First-principles data

Q: What does r²SCAN give for the orthorhombic BaAu2Ga2 (013) surface [Pnma]?
A: The γ_surf is 0.7 J/m².

Q: What does r²SCAN give for the (010) surface of AgCd2InS4 [Pmn21]?
A: The γ_surf is 0.4 J/m².

Task: estimate the r²SCAN result for the (101) surface of SrAl12 [I4/mmm].
Answer: γ_surf 0.9 J/m²

Task: estimate the r2SCAN+U+rVV10 result for the monoclinic PdV2O6 (11-1) surface [C2/c] (remark: perhaps lowered by a distortion).
Answer: γ_surf 0.7 J/m²

Task: estimate the DFT-LDA result for the CsCl-type HfPd (211) surface.
Answer: γ_surf 1.9 J/m²

Task: estimate the r²SCAN result for the trigonal MgAs2O6 (0001) surface [P-31m].
Answer: γ_surf 1.1 J/m²

Q: What does r²SCAN give for the rhombohedral HfMoC2 (01-15) surface [R3m]?
A: The γ_surf is 2.7 J/m².

Q: What does r²SCAN give for the (21-31) surface of SrMg5 [P6/mmm]?
A: The γ_surf is 0.7 J/m².

Q: What does r2SCAN+rVV10 give for the monoclinic Sr2Cu2HfSe5 (31-1) surface [C2/m]?
A: The γ_surf is 0.5 J/m².

Task: estimate the r2SCAN+rVV10 result for the (310) surface of Mg3HgSe4 [P-43m] (remark: perhaps lowered by a distortion).
Answer: γ_surf 0.6 J/m²

Q: What does r²SCAN give for the orthorhombic Sc2Ir3Al (010) surface [Cmmm]?
A: The γ_surf is 2.1 J/m².

Q: What does r²SCAN give for the trigonal BiSb2Te3 (0001) surface [P-3m1]?
A: The γ_surf is 0.0 J/m².

Q: What does r²SCAN give for the orthorhombic ZrRh (101) surface [Cmcm]?
A: The γ_surf is 1.8 J/m².

Q: What does r²SCAN give for the cubic YAg (211) surface [Pm-3m]?
A: The γ_surf is 1.2 J/m².

Task: estimate the r2SCAN+rVV10 result for the tetragonal In4Sb3Se (213) surface [I-42m].
Answer: γ_surf 0.4 J/m²

Task: estimate the r²SCAN result for the rhombohedral MgAl10O16 (10-14) surface [R3m] (remark: may be polar).
Answer: γ_surf 1.9 J/m²

Q: What does r2SCAN+rVV10 give for the triclinic CoSn15Te16 (010) surface [P1]?
A: The γ_surf is 0.4 J/m².

Q: What does r2SCAN+rVV10 give for the tetragonal Cd2SnSiAs4 (121) surface [I-4]?
A: The γ_surf is 0.8 J/m².

Q: What does r²SCAN give for the hexagonal BaSi3O4 (10-12) surface [P-62c] (remark: perhaps lowered by a distortion)?
A: The γ_surf is 0.1 J/m².

Q: What does r²SCAN give for the cubic IrGa2 (110) surface [Fm-3m]?
A: The γ_surf is 1.2 J/m².

Task: estimate the r²SCAN result for the (010) surface of MgSiAsP [Cc].
Answer: γ_surf 0.8 J/m²

Q: What does r²SCAN give for the orthorhombic Sr3Sn5 (111) surface [Cmcm]?
A: The γ_surf is 0.5 J/m².

Q: What does r²SCAN give for the monoclinic ZnZr6N3 (10-1) surface [P21/m]?
A: The γ_surf is 1.8 J/m².

Task: estimate the r²SCAN result for the (100) surface of Ca4Ta6O19 [I23].
Answer: γ_surf 1.0 J/m²